PBEsol predicts that rhombohedral Na2Hg2CaBi2 (R-3m) (under biaxial strain of -2% in the (0001) plane) has an average volume per atom of 28.7 Å3/atom.
PBEsol predicts that tetragonal Ni5Au2Sn (I4/mmm) has a volumetric mass density of 12.79 g/cm³, a mean NN distance of 2.574 Å, an a of 3.875 Å, a length of lattice vector c of 13.94 Å and a mean distance d_avg of the 12 nearest atoms from the Au site of 2.687 Å.